Calculated properties

Formula  System  Theory  Remark  Result
4H-silicon carbide  (Si<sub>C</sub>–O<sub>i</sub>) defect complex, C site with quasi-cubic stacking, spin magnetic moments of 0 μB in the +2 charge state and 1 μB in the +1 charge state, with the +2 state in a metastable atomic configuration  DFT-r2SCAN  one charge is never the lowest (negative U); other motions may carry the capture; such barriers missed their lab check, and real ones can be far lower  Marcus capture barrier (electron capture at charge +2) 0.06 eV
Si(110), with one H on each top Si atom  etch step F2(g) → F (on the site's neighbour Si) + F (on the site's own Si), with the surface's Si-Si parted (the first reaction of F2 near the Si-Si back bond of (*Si)(*SiH)SiF2; once the site has reacted with 1 HF), 1.25 nm² cell  HSE06-D3(BJ)//r²SCAN+rVV10 with a CCSD(T) cluster correction  not checked against measurements  reaction energy (from the separated reactants to the product) -7.66 eV
Si<sub>2</sub>Cl<sub>6</sub> adsorbed on the CO-precovered Si-terminated CoSi<sub>2</sub>(111) surface (3.6 CO/nm²)  slab area 1.12 × 10⁻¹⁴ cm² per cell  rev-vdW-DF2  this method missed its lab check on clean surfaces  adsorption energy (negative if bound) -0.61 eV; change in adsorption energy from the clean surface (positive if weaker) -0.12 eV
reaction MoCp2Cl2* → MoCpCl2* + (Cp)* on Mo(110) precovered with 11.4 H per nm²  slab area 1.75 × 10⁻¹⁴ cm² per cell  harmonic transition-state theory on RPBE//rev-vdW-DF2  any barrier to entering the layer is left out; DFT didn't follow the whole path; may be too fast, as any rise to the separated fragments isn't counted  log10 of the reaction probability per collision from the gas (300 °C, if the layer doesn't block it) -14.2
SiMe2(NMe2)2 adsorbed on amorphous HfO2 with 6.7 F per nm²  adsorbed without dissociation, 0.84/nm²  r²SCAN+rVV10  not checked against measurements; one small patch, and a learned potential made the glass; the surface is metastable, as it has a lower form  adsorption energy (negative if bound) -2.00 eV
reaction Al(C2H5)(acac)* → Al(acac)* + C2H5* on Al/Cu-terminated η2-CuAl(001) (axes b < c < a)  acac: acetylacetonate  rev-vdW-DF2  this method puts whole depositions too far uphill  reaction energy (each species adsorbed separately) 0.47 eV
F/HfN(100) with 1.2 F atoms nm⁻² adsorbed on the originally clean surface  reaction HF(g) → F(surface) + 1/2 H2(g), periodic surface cell, 0.81 nm² in area  r²SCAN+rVV10  not checked against measurements  mean reaction energy (from zero up to this coverage) -2.75 eV
c-indium oxide  Rh<sub>In</sub>, charge +2, spin 1, on the In site with 6 O at a mean 2.18 Å, about Ci symmetry, nucleus: Rh with 6 O at 1.87 to 2.03 Å, part of the defect and with the most spin  DD-PBE0 on HSE06 geometries  -  net spin on the atom (in its Voronoi cell) 1.185 electrons